rev-vdW-DF2 predicts that CH$_{3}$CH* + O* → CH$_{3}$C* + OH* on Ru(10$\bar{1}$1) has a carbon-hydrogen distance in the activated complex (bond being broken) of 1.38 Å, a d$_{TS}$(H-O), forming bond of 1.42 Å, an abs(ν$_{imag}$) at the TS, rigid slab of 1296 1/cm, a net adsorbate charge at the transition state from Bader analysis of -1.05 e and a zero-point energy contribution to the forward activation barrier of -0.14 eV.
rev-vdW-DF2 gives the reaction Rh(cod)* → Rh(cyclo[CH2CH2CHCHCH2CHCHCH])* + H* on Rh(111) (cod: 1,5-cyclooctadiene) a carbon-hydrogen distance in the activated complex (bond being broken) of 1.18 Å, an abs(ν$_{imag}$) at the TS, rigid slab of 266 1/cm, a net adsorbate charge at the transition state from Bader analysis of 0.14 e and a zero-point energy contribution to the forward activation barrier of -0.12 eV.
rev-vdW-DF2 gives CH$_{3}$N(CH)CH$_{2}$* + O* → CH$_{3}$N(CH)CH* + OH* on Mo(110) a carbon-hydrogen distance in the activated complex (bond being broken) of 1.53 Å, a d$_{TS}$(H-O), forming bond of 1.23 Å, an abs(ν$_{imag}$) at the TS, rigid slab of 1456 1/cm, a net adsorbate charge at the transition state from Bader analysis of -1.87 e and a zero-point energy contribution to the forward activation barrier of -0.13 eV.
rev-vdW-DF2 predicts that CHCHCH$_{2}$O* + O* → CCHCH$_{2}$O* + OH* on Co(0001) has a carbon-hydrogen distance in the activated complex (bond being broken) of 1.43 Å, a d$_{TS}$(H-O), forming bond of 1.29 Å, an abs(ν$_{imag}$) at the TS, rigid slab of 1535 1/cm, a net adsorbate charge at the transition state from Bader analysis of -1.77 e and a zero-point energy contribution to the forward activation barrier of -0.12 eV.
rev-vdW-DF2 gives cyclo[C(CH$_{2}$CH$_{3}$)CH$_{2}$CH$_{2}$CH$_{2}$CH]* -> cyclo[C(CH$_{2}$CH$_{3}$)CH$_{2}$CH$_{2}$CHCH]* + H* on Al-terminated RuAl(100) a carbon-hydrogen distance in the activated complex (bond being broken) of 1.86 Å, an abs(ν$_{imag}$) at the TS, rigid slab of 463 1/cm, a net adsorbate charge at the transition state from Bader analysis of -1.62 e and a zero-point energy contribution to the forward activation barrier of -0.14 eV.
rev-vdW-DF2 gives surface decomposition of CH$_{3}$C(CH$_{3}$)NCCH$_{3}$* to CH$_{3}$C(CH$_{2}$)NCCH$_{3}$* + H* on the Si termination of CoSi$_{2}$(111) a carbon-hydrogen distance in the activated complex (bond being broken) of 1.65 Å, an abs(ν$_{imag}$) at the TS, rigid slab of 986 1/cm, a net adsorbate charge at the transition state from Bader analysis of -1.28 e and a zero-point energy contribution to the forward activation barrier of -0.20 eV.
rev-vdW-DF2 predicts that the reaction HCO* → CO* + H* on Pt(111) has a carbon-hydrogen distance in the activated complex (bond being broken) of 1.26 Å, an abs(ν$_{imag}$) at the TS, rigid slab of 266 1/cm, a net adsorbate charge at the transition state from Bader analysis of 0.00 e and a zero-point energy contribution to the forward activation barrier of -0.11 eV.
rev-vdW-DF2 gives surface decomposition of CH$_{3}$CH$_{2}$CH$_{2}$C* to CH$_{3}$CH$_{2}$CHC* + H* on the Si termination of Mo$_{3}$Si(110) a carbon-hydrogen distance in the activated complex (bond being broken) of 1.66 Å, an abs(ν$_{imag}$) at the TS, rigid slab of 770 1/cm, a net adsorbate charge at the transition state from Bader analysis of -1.33 e and a zero-point energy contribution to the forward activation barrier of -0.13 eV.
rev-vdW-DF2 gives cyclo[CH$_{2}$CH$_{2}$CH$_{2}$CH$_{2}$CH](ads) → cyclo[CH$_{2}$CH$_{2}$CH$_{2}$CHCH](ads) + H(ads) on the Ni-terminated (100) surface of δ-Ni$_{2}$Si, indexed with b < a < c a carbon-hydrogen distance in the activated complex (bond being broken) of 1.45 Å, an abs(ν$_{imag}$) at the TS, rigid slab of 669 1/cm, a net adsorbate charge at the transition state from Bader analysis of -0.09 e and a zero-point energy contribution to the forward activation barrier of -0.10 eV.
rev-vdW-DF2 predicts that CH$_{3}$N(C)CH$_{2}$CH$_{2}$N(CH$_{2}$)CH$_{3}$(a) → CH$_{3}$N(C)CH$_{2}$CH$_{2}$N(CH)CH$_{3}$(a) + H(a) on CoAl(110)-Al/Co has a carbon-hydrogen distance in the activated complex (bond being broken) of 1.64 Å, an abs(ν$_{imag}$) at the TS, rigid slab of 756 1/cm, a net adsorbate charge at the transition state from Bader analysis of -1.30 e and a zero-point energy contribution to the forward activation barrier of -0.11 eV.
rev-vdW-DF2 gives the reaction CH3CHCH* → CH2CHCH* + H* on Si-terminated IrSi(011) (axes b < a < c) a carbon-hydrogen distance in the activated complex (bond being broken) of 1.57 Å, an abs(ν$_{imag}$) at the TS, rigid slab of 773 1/cm, a net adsorbate charge at the transition state from Bader analysis of -1.05 e and a zero-point energy contribution to the forward activation barrier of -0.15 eV.
rev-vdW-DF2 predicts that CH$_{2}$N(a) → HCN(a) + H(a) on IrAl(110)-Al/Ir has a carbon-hydrogen distance in the activated complex (bond being broken) of 1.39 Å, an abs(ν$_{imag}$) at the TS, rigid slab of 434 1/cm, a net adsorbate charge at the transition state from Bader analysis of -0.96 e and a zero-point energy contribution to the forward activation barrier of -0.16 eV.
rev-vdW-DF2 gives CH$_{3}$CH* → CH$_{3}$C* + H* on Ru/Si-terminated RuSi(110) with the CsCl structure a carbon-hydrogen distance in the activated complex (bond being broken) of 1.55 Å, an abs(ν$_{imag}$) at the TS, rigid slab of 689 1/cm, a net adsorbate charge at the transition state from Bader analysis of -0.94 e and a zero-point energy contribution to the forward activation barrier of -0.10 eV.
rev-vdW-DF2 predicts that CH$_{3}$C(CH$_{2}$)CH$_{3}$(a) → CH$_{3}$C(CH$_{2}$)CH$_{2}$(a) + H(a) on Al$_{3}$Sc(111)-Al/Sc has a carbon-hydrogen distance in the activated complex (bond being broken) of 1.52 Å, an abs(ν$_{imag}$) at the TS, rigid slab of 957 1/cm, a net adsorbate charge at the transition state from Bader analysis of -1.08 e and a zero-point energy contribution to the forward activation barrier of -0.17 eV.
rev-vdW-DF2 gives H loss from cyclo[C(C)CHCHCHCH]* to the surface, giving cyclo[C(C)CCHCHCH]* + H*, on Ir(111) a carbon-hydrogen distance in the activated complex (bond being broken) of 1.47 Å, an abs(ν$_{imag}$) at the TS, rigid slab of 791 1/cm, a net adsorbate charge at the transition state from Bader analysis of -0.48 e and a zero-point energy contribution to the forward activation barrier of -0.16 eV.
rev-vdW-DF2 gives the reaction CH3N(CH)CH2CH(CH3)O* → CH3N(C)CH2CH(CH3)O* + H* on Ni(111) a carbon-hydrogen distance in the activated complex (bond being broken) of 1.43 Å, an abs(ν$_{imag}$) at the TS, rigid slab of 649 1/cm, a net adsorbate charge at the transition state from Bader analysis of -0.72 e and a zero-point energy contribution to the forward activation barrier of -0.11 eV.
rev-vdW-DF2 gives the reaction CH3NH* → CH2NH* + H* on N/Ti-terminated TiN(100) a carbon-hydrogen distance in the activated complex (bond being broken) of 2.27 Å, an abs(ν$_{imag}$) at the TS, rigid slab of 64 1/cm, a net adsorbate charge at the transition state from Bader analysis of -0.56 e and a zero-point energy contribution to the forward activation barrier of -0.11 eV.
rev-vdW-DF2 gives the MoSi$_{2}$(112) surface reaction cyclo[CH$_{2}$CH$_{2}$CH$_{2}$CH$_{2}$CHCH]* → cyclo[CH$_{2}$CH$_{2}$CH$_{2}$CHCHCH]* + H* (tetragonal crystal structure, silicon termination) a carbon-hydrogen distance in the activated complex (bond being broken) of 1.39 Å, an abs(ν$_{imag}$) at the TS, rigid slab of 750 1/cm, a net adsorbate charge at the transition state from Bader analysis of -0.74 e and a zero-point energy contribution to the forward activation barrier of -0.18 eV.
rev-vdW-DF2 gives CH$_{3}$CH* → CH$_{2}$CH* + H* on the Al-terminated θ-CuAl$_{2}$(001) surface a carbon-hydrogen distance in the activated complex (bond being broken) of 1.59 Å, an abs(ν$_{imag}$) at the TS, rigid slab of 1145 1/cm and a zero-point energy contribution to the forward activation barrier of -0.17 eV.
rev-vdW-DF2 predicts that the reaction Hf(CH3)2* → Hf(CH2)(CH3)* + H* on Hf/N-terminated HfN(100) (remark: the program warned about an electronic state; the barrier may be too low, as DFT didn't follow the whole path) has a carbon-hydrogen distance in the activated complex (bond being broken) of 1.57 Å, an abs(ν$_{imag}$) at the TS, rigid slab of 1165 1/cm, a net adsorbate charge at the transition state from Bader analysis of -0.39 e and a zero-point energy contribution to the forward activation barrier of -0.13 eV.
rev-vdW-DF2 gives surface decomposition of CH$_{2}$CH* to C$_{2}$H$_{2}$* + H* on the Al termination of Al$_{3}$Ta(110) a carbon-hydrogen distance in the activated complex (bond being broken) of 1.62 Å, an abs(ν$_{imag}$) at the TS, rigid slab of 682 1/cm, a net adsorbate charge at the transition state from Bader analysis of -2.07 e and a zero-point energy contribution to the forward activation barrier of -0.16 eV.
rev-vdW-DF2 gives cleavage of hydrogen from surface-bound HCHO, with HCO and H both staying adsorbed, on tetragonal WSi$_{2}$(112) terminated by silicon a carbon-hydrogen distance in the activated complex (bond being broken) of 1.68 Å, an abs(ν$_{imag}$) at the TS, rigid slab of 716 1/cm, a net adsorbate charge at the transition state from Bader analysis of -1.71 e and a zero-point energy contribution to the forward activation barrier of -0.17 eV.
rev-vdW-DF2 gives surface decomposition of CHNH* to CNH* + H* on the Si termination of TaSi$_{2}$(10$\bar{1}$2) (remark: the surface itself rearranges) a carbon-hydrogen distance in the activated complex (bond being broken) of 1.67 Å, an abs(ν$_{imag}$) at the TS, rigid slab of 914 1/cm, a net adsorbate charge at the transition state from Bader analysis of -1.45 e and a zero-point energy contribution to the forward activation barrier of -0.17 eV.
rev-vdW-DF2 gives the reaction cyclo[CH2CH2CH2CH2CH2]* → cyclo[CH2CH2CH2CH2CH]* + H* on Mo/N-terminated β-Mo2N(001) a carbon-hydrogen distance in the activated complex (bond being broken) of 1.56 Å, an abs(ν$_{imag}$) at the TS, rigid slab of 977 1/cm, a net adsorbate charge at the transition state from Bader analysis of -0.39 e and a zero-point energy contribution to the forward activation barrier of -0.16 eV.
rev-vdW-DF2 predicts that the reaction CH3CH2CH2* → CH3CH2CH* + H* on Ni/Si-terminated NiSi(111) (remark: the barrier may be too low, as DFT didn't follow the whole path) has a carbon-hydrogen distance in the activated complex (bond being broken) of 1.88 Å, an abs(ν$_{imag}$) at the TS, rigid slab of 591 1/cm, a net adsorbate charge at the transition state from Bader analysis of -0.94 e and a zero-point energy contribution to the forward activation barrier of -0.16 eV.
rev-vdW-DF2 predicts that the reaction W(N(CH3)2)2* + O* → W(CH3NCH2)(N(CH3)2)* + OH* on W(110) has a carbon-hydrogen distance in the activated complex (bond being broken) of 1.57 Å, a d$_{TS}$(H-O), forming bond of 1.17 Å, an abs(ν$_{imag}$) at the TS, rigid slab of 1111 1/cm, a net adsorbate charge at the transition state from Bader analysis of -1.41 e and a zero-point energy contribution to the forward activation barrier of -0.17 eV.